DFT results

According to r²SCAN, PtPdNi2Ge4 (space group Pm) (-2% biaxial strain in the (001) plane) has a unit-cell parameter a of 5.430 Å, a cell parameter along the b axis of 3.491 Å, a cell length c of 6.173 Å, a density of 10.07 g/cc, a mean distance to the closest neighbouring atom of 2.410 Å and a smallest first-neighbour distance of platinum of 2.401 Å.

According to GGA-PBE, Fe5Co2PdNi2 (space group P4/mmm) has a unit-cell parameter a of 2.980 Å, a cell length c of 13.61 Å, a density of 8.536 g/cc, a mean distance to the closest neighbouring atom of 2.485 Å, a smallest first-neighbour distance of palladium of 2.646 Å and a largest Pd–ligand distance in the first coordination shell of 2.980 Å.

At the PBE+U level, CaLaCoO4 (space group P2_12_12_1) shows a unit-cell parameter a of 5.683 Å, a cell parameter along the b axis of 6.902 Å and a cell length c of 10.67 Å.

At the rev-vdW-DF2 level, ScGe2SbTe5 (space group P3m1) (at 4 GPa) shows a unit-cell parameter a of 4.109 Å, a cell length c of 16.63 Å, a density of 6.487 g/cc, a mean distance to the closest neighbouring atom of 2.878 Å, a smallest first-neighbour distance of tellurium of 2.845 Å and a largest Te–ligand distance in the first coordination shell of 3.189 Å.

At the GGA-PBE level, Ga2NAs (space group R3m) shows a unit-cell parameter a of 3.635 Å, a cell length c of 18.28 Å, a density of 5.438 g/cc, a mean distance to the closest neighbouring atom of 2.117 Å, a smallest first-neighbour distance of gallium of 1.967 Å and a largest Ga–ligand distance in the first coordination shell of 2.165 Å.

According to GGA-PBEsol, PdSi (space group Pm-3m) (at 1.5 GPa) has a unit-cell parameter a of 3.018 Å, a density of 8.126 g/cc and a mean distance to the closest neighbouring atom of 2.614 Å. When PdSi (MnP type, Pnma) at ambient pressure is measured, the density is 7.62 g/cm³ (X-ray density).

According to PBE+U, Ba2MnTcO6 (space group I4/mmm) has a unit-cell parameter a of 5.805 Å and a cell length c of 8.244 Å.

According to GGA-PBEsol, SnGe2S3 (space group Immm) has a unit-cell parameter a of 3.859 Å, a cell parameter along the b axis of 5.493 Å, a cell length c of 11.66 Å, a density of 4.838 g/cc and a mean distance to the closest neighbouring atom of 2.679 Å.